At the r²SCAN level, Sc2PAs (R-3m) shows a cell length a of 3.818 angstrom, a unit-cell parameter c of 18.74 angstrom, a density of 4.123 g/cm3 and a mean distance to the closest neighbouring atom of 2.688 angstrom.
At the r²SCAN level, rhombohedral BaFeCoP2O8 (R3) shows a density of 4.665 g/cm3, a mean distance to the closest neighbouring atom of 1.722 angstrom, a cell length a of 4.796 angstrom, a unit-cell parameter c of 23.69 angstrom and an avg. NN distance at the Co site (6 neighbors) of 2.105 angstrom.
According to SCAN, hexagonal Li4Zn3 (P6/mmm) (remark: doubtful: it includes the strain energy of another functional's geometry) has a formation energy of -0.20 eV/atom.
At the r2SCAN+rVV10 level, tetragonal Ta2Co5NiAl4 (I4/mmm) shows an average volume per atom of 12.1 Å^3/atom.
At the r²SCAN level, cubic AsTe (Fm-3m) (ε_[001] = +0.5%, uniaxial) shows a density of 6.518 g/cm3, a mean distance to the closest neighbouring atom of 2.949 angstrom, a shortest As–neighbor distance in the first coordination shell of 2.949 angstrom, a longest As bond length in the first coordination shell of 2.967 angstrom and an average transverse strain of -0.094 %.
According to LDA, HfCu6Sb (P4/mmm) has an average DOS within approximately ±0.2 eV of the Fermi level of 0.356 states/eV per atom.
At the mBEEF level, tetragonal EuSrTi2O6 (I-42m) (P = 4 GPa) shows an average DOS within approximately ±0.2 eV of the Fermi level of 1.050 states/eV per atom, a spin polarization around the Fermi energy of 96.21 % and a maximum local spin moment of 6.601 μB.
At the GFN1-xTB (tight binding) level, Be4ZnSe5 (I-4m2) shows a lowest zone-center optical phonon frequency (negative if imaginary) of 72.96 1/cm.
At the MACE-MPA-0 (machine-learned potential) level, BaLaNO (R3m) (-2.4% biaxial strain in the (0001) plane) shows an E(ε) − E(0) of 13.07 meV/atom and a mean in-plane stress (negative in compression) of -4.526 GPa.
At the r²SCAN level, tetragonal Ag2MgSiTe4 (I-4) shows an average volume per atom of 31.2 Å^3/atom.
At the GGA-PBEsol level, Ti6Co5Cu (Immm) shows a formation energy of -0.35 eV/atom.
At the r2SCAN+D3(BJ) level, monoclinic HfTaSnSe6 (Cm) shows an average DOS within approximately ±0.2 eV of the Fermi level of 0.235 states/eV per atom.